First-principles data

single gas-phase pair of neutral Mo and Hg atoms, lowest electronic state found, unrestricted calculation
functional: scalar-relativistic r²SCAN
net number of unpaired spins (0.9 Å apart): 4
net number of unpaired spins (1 Å apart): 2
net number of unpaired spins (1.1 Å apart): 2
net number of unpaired spins (1.2 Å apart): 2
net number of unpaired spins (1.3 Å apart): 4
net number of unpaired spins (1.4 Å apart): 4

amorphous In-Ga-Zn oxide (In:Ga:Zn = 4:1:1), O atom (bonded to 3 In and 1 Zn; 3.22 Å from the defect) at an O vacancy holding one H (charge +1; as H on metal; the missing O was bonded to 2 In, 1 Ga and 1 Zn; nearest metals In at 2.1 Å, Ga at 2.1 Å, In at 2.2 Å, Zn at 2.4 Å and Zn at 3.4 Å)
functional: r2SCAN meta-GGA
remark: not checked against measurements; a learned potential made the glass; without the cell's charged background, about 0.2 eV higher per unit of positive charge; with the core hole its sign may differ
initial-state O 1s binding-energy shift (relative to its element's mean in the defect-free film): 0.30 eV
initial-state O 1s binding-energy shift (relative to the same atom without the defect): -0.13 eV

cyclo[CH(SiI3)CHCHCHCH] adsorbed on Si-terminated C54-TiSi2(111)
functional: rev-vdW-DF2
shortest bond from adsorbate C to surface Si: 1.98 Å
longest I-Si bond length within the adsorbate: 2.48 Å
Si-C bond length within the adsorbate: 1.91 Å
longest C-C bond length within the adsorbate: 1.55 Å

amorphous mixed oxide of indium, gallium and zinc in the atomic proportions 5:1:6, O atom (bonded to 1 Ga and 3 Zn; 3.54 Å from the defect) at an O vacancy (charge +2; the missing O was bonded to 2 In and 2 Zn; nearest metals In at 2.2 Å, Zn at 2.2 Å, Zn at 2.2 Å, In at 2.3 Å and Zn at 3.6 Å)
functional: LAK on r²SCAN geometries
remark: such values missed their lab check; a learned potential made the glass; includes a lasting rearrangement of the glass
quadrupole coupling C_Q of ¹⁷O: -2.73 MHz

H2O/MoSi2(110) (tetragonal phase, Mo/Si-terminated)
functional: rev-vdW-DF2
zero-point energy change on adsorption: 0.08 eV
net Bader charge on the adsorbate: 0.01 e
work function change on adsorption (one adsorbate per 1.25 nm²): -0.45 eV
highest harmonic wavenumber of the adsorbate: 3677 cm-1

clean, 2×1-reconstructed (001) face of silicon, band of the bend of SiH bonded to three Si (the lower in wavenumber of 2 such; one mode per cell) at the reacting site after the step BH3(g) → BH2* + H* (at the two atoms of one dimer (bare Si and bare Si)), slab model with a cell area of 2.4 nm²
functional: r²SCAN+rVV10
remark: the product may have lower forms
harmonic wavenumber: 573 cm-1
harmonic wavenumber with D in place of H: 438 cm-1

cubic AlN (100) slab model (rock salt, Fm-3m, 5 cation layers, no substrate), bare surfaces
functional: HSE06 on r²SCAN+rVV10 geometries
remark: not checked against measurements; the k-mesh can miss a band edge
ionisation energy (mean of both faces): 5.39 eV
electron affinity (mean of both faces): 1.03 eV
computed band gap (counting any surface states): 4.36 eV

amorphous HfF4, reaction Hf(acac)* + 3 F* → Hf vacancy + HfF3(acac)(g) at a top Hf atom (originally bonded to 6 F), 1.39 nm² cell
functional: rev-vdW-DF2//r²SCAN+rVV10
remark: not checked against measurements; one site of one small amorphous model
desorption energy of the etch product: 2.84 eV

gas-phase negative ion formation via e⁻ + TaCl4(NH2) → TaCl3(NH2)⁻ + Cl
functional: ωB97M-V//ωB97X-D3(BJ)
remark: not checked against measurements; spin-contaminated
thermochemical threshold energy at 0 K: 2.40 eV

amorphous mixed oxide of indium, gallium and zinc in the atomic proportions 1:3:6, Zn atom (bonded to 5 O; 3.75 Å from the defect) at an O vacancy holding two H (charge +2; as one H on metal and a hydroxyl; the missing O was bonded to 1 Ga and 3 Zn; nearest metals Ga at 1.7 Å, Zn at 2.0 Å, Zn at 2.1 Å, Zn at 2.4 Å and Ga at 3.3 Å)
functional: r2SCAN meta-GGA
remark: such values missed their lab check; a learned potential made the glass; includes a lasting rearrangement of the glass
quadrupole coupling C_Q of ⁶⁷Zn: 23.7 MHz
field-gradient asymmetry η: 0.52

V_O defect in amorphous In-Ga oxide, In/Ga = 1/5, 180-atom model no. 6
functional: HSE06 + transition-state theory with r²SCAN prefactors
remark: a learned potential made the glass; not checked against measurements; corrected for the glass's own relaxation
log10 of the defect's diffusivity in cm²/s (at 100 °C, Fermi level at the conduction band minimum, with trapping at charge 0): -33.0
log10 of the defect's diffusivity in cm²/s (at 200 °C, Fermi level at the conduction band minimum, with trapping at charge 0): -26.1
log10 of the defect's diffusivity in cm²/s (at 300 °C, Fermi level at the conduction band minimum, with trapping at charge 0): -21.7
log10 of the defect's diffusivity in cm²/s (at 400 °C, Fermi level at the conduction band minimum, with trapping at charge 0): -18.5

CrO2Cl → CrOCl + O (gas phase)
functional: r²SCAN-D4//ωB97X-D3(BJ)
remark: not checked against measurements
bond dissociation energy at 0 K: 5.12 eV

niccolite (NiAs)
functional: r²SCAN+SOC
remark: not checked against measurements; the lattice has imaginary phonons at 295 K in one or more functionals
ballistic conductance per area (across the (0001) plane): 0.986 ×10¹⁵ S/m²
ballistic conductance per area (across the (10-10) plane): 0.852 ×10¹⁵ S/m²
ballistic conductance per area (across the (11-20) plane): 0.879 ×10¹⁵ S/m²
ballistic conductance per area (across the (10-11) plane): 0.872 ×10¹⁵ S/m²
ballistic conductance per area (mean over all planes): 0.878 ×10¹⁵ S/m²

B20 CoSi, Hf substitutional on Co
functional: DFT (PBEsol)
remark: not checked against measurements
lowest principal value of the elastic dipole (positive if it expands the crystal): 21.3 eV
middle principal value of the elastic dipole (positive if it expands the crystal): 21.3 eV
highest principal value of the elastic dipole (positive if it expands the crystal): 28.5 eV

shorted capacitor of wurtzite Al0.67Sc0.33N (0001) on Pt(111) and under Al(111), 8 cation planes thick, ordered alloy with zigzag chains of the rarer cation, fcc Pt and fcc Al strained to fit the film, abrupt single-domain model, polarized away from the top interface, at the interface that the polarization points toward
functional: r²SCAN+rVV10
remark: not checked against measurements; an electrode reconstructed
areal density of contacts from the film's Al to the electrode's Pt: 10.9 per nm²
shortest length of contacts from the film's Al to the electrode's Pt: 2.51 Å
mean length of contacts from the film's Al to the electrode's Pt: 2.71 Å
areal density of contacts from the film's Sc to the electrode's Pt: 14.5 per nm²
shortest length of contacts from the film's Sc to the electrode's Pt: 2.69 Å
mean length of contacts from the film's Sc to the electrode's Pt: 3.11 Å

a free-standing (011) film of 8 cation layers cut from monoclinic (P21/c) HfO2, with 1 × (O replaced by NH) on each face per 37 Å² cell
functional: r²SCAN+rVV10
remark: not checked against measurements; sensitive to the arrangement of H; the k-mesh can miss a band edge
ionisation energy (mean of both faces): 6.20 eV
electron affinity (mean of both faces): 1.80 eV
computed band gap (counting any surface states): 4.40 eV

adsorbate-free Al (111) facet, surface Al atom (bonded to 8 Al, and to O of the adsorbate; 0.1 Å above the adsorbate-free surface's top heavy atom; one of 2 alike) beside reacted MoO2Cl2 (split into ClMo (on Al), 2 × O (on Al) and Cl (on Al)), surface coverage 0.91 nm⁻²
functional: PBEsol ΔSCF on r²SCAN+rVV10 geometries
remark: its lab check passed, but had no case like this; other products may be lower
core-level Al 2p3/2 binding energy (from the Fermi level, calibrated to one measured line): 73.20 eV
core-level Al 2p3/2 binding-energy shift (relative to the substrate's own line): 0.55 eV

H2O2 adsorbate on TiN(111) with a mixed O/O-H termination (2:1) that completely fills the next-layer N sites, molecular adsorbate, areal density 1.08 nm⁻²
functional: r²SCAN+rVV10
remark: an idealized termination; at best metastable, as a reacted form is lower in r2SCAN+rVV10
shortest hydrogen bond (O-H···O, from the adsorbate's H to the acceptor): 1.76 Å
largest change in O-H bond length on adsorption: 0.019 Å
largest change in O-O bond length on adsorption: 0.001 Å

W [Im-3m], Sn substituting for W at the unstable stacking fault for 1/2[1-11] slip on (110)
functional: r2SCAN meta-GGA
remark: not checked against measurements
segregation energy (on the site nearest the fault plane, negative if bound): -0.969 eV
change in the fault energy per 1% of sites (estimated for a dilute random solution): -39.2 mJ/m²

amorphous mixed oxide of indium, gallium and zinc in the atomic proportions 4:2:3, O atom (bonded to 2 In and 1 Zn; 2.88 Å from the defect) at interstitial H (charge -1; as a hydroxyl; nearest metals Ga at 2.4 Å, Zn at 2.5 Å, Ga at 2.8 Å, Ga at 2.9 Å and In at 3.0 Å)
functional: r2SCAN meta-GGA
remark: such values missed their lab check; a learned potential made the glass; it may ionize in a larger cell; metals trap two of the electrons, and in HSE06 such forms are almost never as stable as charge +1; includes a lasting rearrangement of the glass
quadrupole coupling C_Q of ¹⁷O: 5.80 MHz
field-gradient asymmetry η: 0.78

a-SiO2 with an OH site density of 4.1 sites/nm², reaction [C4H7O2]* + HfCp(NMe2)3 → NMe2* + [C4H7O2]Hf(C5H5)(NMe2)2 (HfCp(NMe2)3 = (cyclopentadienyl)tris(dimethylamido)hafnium) at a full inhibitor layer of butanoic acid (bound by nPrCOOH + OH* → C4H7O2* + H2O; 3.4 per nm²), 1.45 nm² slab cell, gas phase at 10 Pa
functional: transition-state theory on optB88-vdW//r²SCAN+rVV10
remark: not checked against measurements; from a constrained structure, not a true saddle; one patch of a glass that a learned potential made; the slab has a lower form; with estimated vibrations
log10 of the net rate per site in s⁻¹, ignoring competing reactions (150 °C): -18.1
log10 of the net rate per site in s⁻¹, ignoring competing reactions (250 °C): -15.6
log10 of the net rate per site in s⁻¹, ignoring competing reactions (350 °C): -13.9

ZrSi2 [Cmcm], Ge substitutional on Si, Si 4c site with nearest-neighbor Si at 2.39 Å
functional: LAK + defect scattering theory
remark: not checked against measurements
residual resistivity in the dilute limit (averaged over directions): 0.287 μΩ cm per at.%

adsorbate-free Cu (111) facet, C atom (bonded to 3 H and C; one of 2 alike) of intact adsorbed acetylacetone (enol), surface coverage 1.14 nm⁻²
functional: PBEsol ΔSCF on r²SCAN+rVV10 geometries
remark: its lab check passed, but had no case like this
core-level C 1s binding energy (from the Fermi level, calibrated to one measured line): 284.86 eV

a 3-layer stack of WS2 in AbA CaC AbA stacking, sites lettered from the bottom, anions in capitals, in an applied vertical field D/ε0, positive upward, atoms held fixed
functional: r²SCAN+rVV10
remark: not checked against measurements
computed band gap at 2 V/nm: 1.150 eV